DFT results

r²SCAN+rVV10 predicts that the reaction GeH3SiH3(g) → GeH2SiH3* + H* (dissociative adsorption) at two bonded surface atoms (bare Si and bare Si) on Si(110) (rest of the surface covered with H) (simulation box cross-sectional area: 1.25 nm2) (remark: its k-points omit Γ, so the gap may be too wide) has a slab HOMO energy vs. vacuum before reaction of -5.14 eV and a slab LUMO energy relative to vacuum before the reaction step of -4.16 eV.

r²SCAN+rVV10 gives the etch step (*O)2ZrF2 + HCl(g) → (*O)ZrClF2···*OH (HCl adding across the Zr-O back bond; once the site has reacted with 1 HF; Zr in place of the reacting Si atom; the site also has a dative bond to *OH) on α-cristobalite SiO<sub>2</sub> cut along the (101) plane and hydroxylated to 4.9 Q³ Si–OH groups per nm² (simulation box with 1.63 nm² in-plane area) a slab HOMO energy vs. vacuum before the reaction step of -8.29 eV, a lowest unoccupied level of the slab relative to the vacuum level before reaction of -2.11 eV and a difference in outward supercell dipole between the transition state and the starting surface (TS minus surface) of -0.05 e Å.

r²SCAN+rVV10 predicts that an inhibitor layer of ethanethiol (bound by EtSH + NH2* → C2H5S* + NH3) on a-Si<sub>3</sub>N<sub>4</sub> surface bearing 4.3 NH<sub>2</sub> groups and 4.3 NH groups per nm² (inhibitor coverage 0.9 nm⁻² (molecules), 1.16 nm² cell) (remark: one patch of a glass that a learned potential made; the slab has a lower form; this layer may not form) has a slab HOMO energy vs. vacuum of -4.72 eV and a LUMO energy of the slab relative to the vacuum level of -0.79 eV.

r²SCAN+rVV10 gives the etch step (*Ge)2(*GeH)SiH + H2O(g) → (*Ge)(*GeH)SiH(OH) + *GeH (H2O breaking the Si-Ge back bond) on Si0.5Ge0.5(100)-(2×1), with one H on each dimer atom (at the Si that starts bonded to H at 1.49, Ge at 2.38, Ge at 2.39 and Ge at 2.45 Å, whose 2.39 Å bond breaks, 1.22 nm² cell) (remark: its k-points omit Γ, so the gap may be too wide; one random arrangement of the alloy) a slab HOMO energy vs. vacuum before the reaction step of -5.06 eV and a lowest unoccupied level of the slab relative to the vacuum level before reaction of -3.38 eV.

HSE06//r²SCAN+rVV10 predicts that partially I-substituted Ge(111):H (one H per top Ge atom, 7.2 H nm⁻² exchanged for I) (periodic surface cell, 1.25 nm² in area) (remark: r2SCAN+rVV10 missed its lab check on level shifts) has a highest occupied state of the slab relative to the vacuum level of -5.18 eV and a CBM of the slab vs. vacuum of -4.32 eV.

HSE06//r²SCAN+rVV10 predicts that F-modified monoclinic HfO<sub>2</sub>(001) carrying 7.6 bridging F per nm², after each of 3.8 O per nm² was replaced by 2 F (periodic surface cell, 1.05 nm² in area) (remark: the starting surface has a lower form) has a highest occupied state of the slab relative to the vacuum level of -10.24 eV and a CBM of the slab vs. vacuum of -4.36 eV.